crystal, space group, case, functional, remark, surface formation energy [J/m2], lab value
Pb2PdCl6, P21/c, "(001) surface, 16.1 Å film", PBEsol, -, 0.2, -
VCsSSe2, "P-1, #2", "(010) surface plane, 13.1 Å thick layer", r²SCAN, -, 0.3, -
In3Pt2Sr, "Cmcm, #63", "(110) surface plane, 20.2 Å thick layer", r2SCAN+SOC, doubtful: it includes the strain energy of another functional's geometry, 0.8, -
RuIr3, P4/mmm, "(110) surface, 7.6 Å film", HSE06, doubtful: it includes the strain energy of another functional's geometry, 3.5, -
InZnMg, "P-6m2, #187", "(11-20) surface plane, 6.9 Å thick layer", r2SCAN+SOC, -, 0.7, -
Au3Rb5O2, "Pbam, #55", "(100) surface plane, 14.6 Å thick layer", HSE06, -, 0.2, -
Pd3Te2, "Cmcm, #63", "(110) surface plane, 11.1 Å thick layer", LDA, doubtful: it includes the strain energy of another functional's geometry, 1.0, -
YPtP, P-6m2, "(11-20) surface, 12.2 Å film", WC, doubtful: it includes the strain energy of another functional's geometry, 1.6, -
CdMg4Te5, "R3m, #160", "(11-20) surface plane, 6.8 Å thick layer", HSE06, -, 0.3, -
Mg3Ga, R-3m, "(10-11) surface, 10.4 Å film", LDA, doubtful: it includes the strain energy of another functional's geometry, 0.7, -
RuTaPb2O6, "R-3, #148", "(11-20) surface plane, 5.6 Å thick layer", PBEsol, -, 0.8, -
Sr2AsCl, "R-3m, #166", "(11-20) surface plane, 11.1 Å thick layer", r2SCAN+D3(BJ)+SOC, doubtful: it includes the strain energy of another functional's geometry, 0.8, -
CuV3, "Cmmm, #65", "(100) surface plane, 9.2 Å thick layer", r2SCAN+D3(BJ), -, 3.2, -
Sn6Fe4Mg, "I-42m, #121", "(001) surface plane, 9.5 Å thick layer", optB88-vdW, doubtful: it includes the strain energy of another functional's geometry, 0.9, -
Cu2Ge3O8, "C2/m, #12", "(100) surface plane, 14.4 Å thick layer", mBEEF, not the ground state; doubtful: it includes the strain energy of another functional's geometry, 0.6, -
Pt4NiCu4, I4/mmm, "(001) surface, 7.3 Å film", EAM (force field), -, 2.3, -
Cu4Ni2Y, "I4/mmm, #139", "(101) surface plane, 11.3 Å thick layer", HSE06, doubtful: it includes the strain energy of another functional's geometry, 1.6, -
AlCu4, "P21/m, #11", "(100) surface plane, 8.4 Å thick layer", LDA, doubtful: it includes the strain energy of another functional's geometry, 2.1, -
CrFeSi, F-43m, "(110) surface, 13.1 Å film", TM, -, 3.2, -
Mo, Pm-3n, "(001) surface, 5.6 Å film", HSE06, doubtful: it includes the strain energy of another functional's geometry, 3.3, "Mo (bcc, Im-3m): mean surface energy 2.2 J/m²"
Ca8Sr4Ba, "C2/m, #12", "(110) surface plane, 10.3 Å thick layer", r2SCAN+SOC, doubtful: it includes the strain energy of another functional's geometry, 0.5, -
TiAu2Zn2, Cmcm, "(001) surface, 6.5 Å film", r²SCAN, -, 1.3, -
FeCo3Ni3, R3m, "(11-20) surface, 3.7 Å film", r²SCAN, -, 2.4, -
InZr5, "Cmmm, #65", "(010) surface plane, 13.6 Å thick layer", PBEsol, -, 1.8, -
AgAu3Sc2, "P4mm, #99", "(110) surface plane, 12.4 Å thick layer", PET-OMAD-S (machine-learned potential), -, 1.1, -
SnAlS2, "R-3m, #166", "(11-20) surface plane, 3.5 Å thick layer", PBEsol, -, 0.3, -
hexagonal CsVCl3, P63/mmc, "(11-20) surface, 7.2 Å film", PBEsol, not the ground state, 0.2, -
NiIr2, "I4/mmm, #139", "(001) surface plane, 10.8 Å thick layer", vdW-DF3-opt1, doubtful: it includes the strain energy of another functional's geometry, 3.5, -
AuV8, "I4/mmm, #139", "(101) surface plane, 5.8 Å thick layer", PET-OMat-S (machine-learned potential), -, 2.4, -
PtIn5, I4/mcm, "(110) surface, 7.0 Å film", PBEsol, -, 0.6, -
HgRbBr3, "C2/m, #12", "(001) surface plane, 10.2 Å thick layer", LDA, doubtful: it includes the strain energy of another functional's geometry, 0.1, -
Mg4RhPd2Au, R-3m, "(11-20) surface, 4.5 Å film", PET-OMat-S (machine-learned potential), -, 1.0, -